compound & space group & lab value & functional & remark & result \\
\hline
Cu2ZnSnS4 & P-42c & - & r²SCAN & signs depend on the cell's orientation & d14 coefficient 3.6 pC/N; d36 coefficient 4.6 pC/N \\
Bi2Sb2Te3Se3 & R3m & - & r2SCAN+rVV10 and r2SCAN & signs depend on the cell's orientation & d15 coefficient 22.6 pC/N; d22 coefficient 5.1 pC/N; d31 coefficient -1.7 pC/N; d33 coefficient 14.3 pC/N \\
Zr$_{4}$O$_{5}$N$_{2}$ & I4cm & - & r²SCAN & signs depend on the cell's orientation & d15 coefficient 2.3 pC/N; d31 coefficient 0.2 pC/N; d33 coefficient -0.1 pC/N \\
AgBiW2O8 & I-4 & - & r²SCAN & signs depend on the cell's orientation & d14 coefficient -16.1 pC/N; d15 coefficient -11.6 pC/N; d31 coefficient 13.2 pC/N; d36 coefficient -0.8 pC/N \\
magnesium mercury selenide (MgHgSe$_{2}$) & P3m1 & - & r2SCAN+rVV10 and r2SCAN & signs depend on the cell's orientation & d15 coefficient 16.2 pC/N; d22 coefficient -0.8 pC/N; d31 coefficient 4.9 pC/N; d33 coefficient -9.4 pC/N \\
TlSbP$_{2}$S$_{6}$ & P2$_{1}$ & - & r2SCAN+rVV10 and r2SCAN & signs depend on the cell's orientation & d14 coefficient 11.0 pC/N; d16 coefficient -24.0 pC/N; d21 coefficient -5.6 pC/N; d22 coefficient -13.7 pC/N; d23 coefficient 5.0 pC/N; d25 coefficient 3.3 pC/N \\
GdFe3(BO3)4 & R32 & - & r2SCAN+U and HSE06 & signs depend on the cell's orientation & d11 coefficient 9.7 pC/N; d14 coefficient -18.0 pC/N \\
copper tantalum vanadium sulfide (Cu$_{6}$TaVS$_{8}$) & P$\bar{4}$m2 & - & r²SCAN & signs depend on the cell's orientation & d15 coefficient -4.8 pC/N; d31 coefficient -2.5 pC/N \\
GaAgP$_{2}$S$_{6}$ & C2 & - & r2SCAN+rVV10 and r2SCAN & signs depend on the cell's orientation & d14 coefficient -3.7 pC/N; d16 coefficient -2.3 pC/N; d21 coefficient -1.2 pC/N; d22 coefficient 1.1 pC/N; d23 coefficient 0.5 pC/N; d25 coefficient 1.9 pC/N \\
La3Cu3Sb4 & I-43d & - & r²SCAN & signs depend on the cell's orientation & d14 coefficient -8.6 pC/N \\
wurtzite BeO & P63mc & piezoelectric coefficient d31 -0.12 pC/N (hexagonal 6mm, single crystal), piezoelectric coefficient d33 0.24 pC/N (hexagonal, single crystal, 298 K) & r²SCAN & signs depend on the cell's orientation & d15 coefficient -0.3 pC/N; d31 coefficient -0.4 pC/N; d33 coefficient 0.6 pC/N \\
Zn2GeSiN4 & P21 & - & r²SCAN & signs depend on the cell's orientation & d14 coefficient 0.0 pC/N; d16 coefficient -3.2 pC/N; d21 coefficient -1.3 pC/N; d22 coefficient 2.5 pC/N; d23 coefficient -1.4 pC/N; d25 coefficient 0.2 pC/N \\
HfZrSeS5 & Pm & - & r2SCAN+rVV10 and r2SCAN & signs depend on the cell's orientation & d31 coefficient 0.1 pC/N; d32 coefficient -0.1 pC/N; d33 coefficient 1.5 pC/N; d35 coefficient -0.9 pC/N \\
FeMg$_{3}$Si$_{2}$O$_{8}$ & Pmc2$_{1}$ & - & r2SCAN+U and HSE06 & signs depend on the cell's orientation & d15 coefficient -2.7 pC/N; d24 coefficient 0.0 pC/N; d31 coefficient 0.2 pC/N; d32 coefficient 0.1 pC/N; d33 coefficient -0.7 pC/N \\
indium tin oxide (In$_{4}$Sn$_{3}$O$_{12}$) & P1 & - & r²SCAN & signs depend on the cell's orientation & d11 coefficient 0.2 pC/N; d12 coefficient 0.1 pC/N; d13 coefficient 0.7 pC/N; d14 coefficient -1.4 pC/N; d15 coefficient -0.3 pC/N; d16 coefficient 0.2 pC/N \\
Al$_{6}$Sr$_{4}$O$_{12}$Se & I$\bar{4}$3m & - & r²SCAN & signs depend on the cell's orientation & d14 coefficient 12.1 pC/N \\
Sm$_{3}$NaGeS$_{7}$ & P6$_{3}$ & - & r²SCAN & signs depend on the cell's orientation & d14 coefficient -2.2 pC/N; d15 coefficient -4.7 pC/N; d31 coefficient -15.4 pC/N; d33 coefficient 37.8 pC/N \\
C$_{5}$H$_{12}$CdCl$_{3}$N & Cc & - & r2SCAN+rVV10 and r2SCAN & signs depend on the cell's orientation & d11 coefficient 1.8 pC/N; d12 coefficient 0.7 pC/N; d13 coefficient -1.5 pC/N; d15 coefficient 2.5 pC/N; d24 coefficient 2.7 pC/N; d26 coefficient 1.7 pC/N \\
shortite Na$_{2}$Ca$_{2}$C$_{3}$O$_{9}$ & - & - & r²SCAN & signs depend on the cell's orientation & d15 coefficient 3.1 pC/N; d24 coefficient 2.9 pC/N; d31 coefficient 0.9 pC/N; d32 coefficient 1.4 pC/N; d33 coefficient -2.1 pC/N \\
Ca$_{3}$B$_{4}$H$_{12}$O$_{3}$ & Cmc2$_{1}$ & - & r²SCAN & signs depend on the cell's orientation & d15 coefficient -5.9 pC/N; d24 coefficient 7.4 pC/N; d31 coefficient 0.6 pC/N; d32 coefficient 1.9 pC/N; d33 coefficient -1.4 pC/N \\
Al4(P2S6)3 & C2 & - & r2SCAN+rVV10 and r2SCAN & signs depend on the cell's orientation & d14 coefficient -2.2 pC/N; d16 coefficient -2.3 pC/N; d21 coefficient -1.1 pC/N; d22 coefficient 1.1 pC/N; d23 coefficient 0.4 pC/N; d25 coefficient 1.6 pC/N \\
Cu2SiSe3 & Cc & - & r²SCAN & signs depend on the cell's orientation & d31 coefficient -0.1 pC/N; d32 coefficient -1.3 pC/N; d33 coefficient 2.2 pC/N; d35 coefficient -1.3 pC/N \\
cadmium beryllium sulfide (CdBeS$_{2}$) & Pna2$_{1}$ & - & r²SCAN & signs depend on the cell's orientation & d15 coefficient 6.3 pC/N; d24 coefficient 3.9 pC/N; d31 coefficient 1.4 pC/N; d32 coefficient 2.2 pC/N; d33 coefficient -2.9 pC/N \\
strontium lanthanum manganese oxide (Sr$_{4}$LaMn$_{5}$O$_{13}$) & Pm & - & r2SCAN+U and HSE06 & signs depend on the cell's orientation & d11 coefficient 0.3 pC/N; d12 coefficient -0.6 pC/N; d13 coefficient 0.7 pC/N; d15 coefficient 0.2 pC/N; d24 coefficient 0.8 pC/N; d26 coefficient -0.2 pC/N \\
copper magnesium indium sulfide (CuMg$_{2}$InS$_{4}$) & I$\bar{4}$2m & - & r²SCAN & signs depend on the cell's orientation & d14 coefficient 7.5 pC/N; d36 coefficient 8.8 pC/N \\
Nb12WO33 & C2 & - & r²SCAN & signs depend on the cell's orientation & d14 coefficient -0.8 pC/N; d16 coefficient -1.4 pC/N; d21 coefficient 3.1 pC/N; d22 coefficient -7.5 pC/N; d23 coefficient 2.6 pC/N; d25 coefficient -2.0 pC/N \\
V3O4F2 & Pmn21 & - & PBEsol+U & signs depend on the cell's orientation & d15 coefficient -3.1 pC/N; d24 coefficient -0.7 pC/N; d31 coefficient 1.2 pC/N; d32 coefficient 0.5 pC/N; d33 coefficient -1.4 pC/N \\
PtSnSe & P213 & - & r²SCAN & signs depend on the cell's orientation & d14 coefficient -0.9 pC/N \\
zinc-blende CuCl & - & piezoelectric coefficient d14 27.2 pC/N (zincblende) & r²SCAN & signs depend on the cell's orientation & d14 coefficient 35.5 pC/N \\
TbBS$_{3}$ & Pna2$_{1}$ & - & r²SCAN & signs depend on the cell's orientation & d15 coefficient -7.4 pC/N; d24 coefficient -3.4 pC/N; d31 coefficient -0.4 pC/N; d32 coefficient -2.6 pC/N; d33 coefficient 0.3 pC/N \\
NaGdCoWO6 & P21 & - & r2SCAN+U and HSE06 & signs depend on the cell's orientation & d34 coefficient 7.0 pC/N; d36 coefficient 0.6 pC/N \\
aluminum selenide (Al$_{2}$Se$_{3}$) & Cc & - & r²SCAN & signs depend on the cell's orientation & d11 coefficient 2.7 pC/N; d12 coefficient 0.5 pC/N; d13 coefficient -0.4 pC/N; d15 coefficient 3.6 pC/N; d24 coefficient 4.3 pC/N; d26 coefficient 1.3 pC/N \\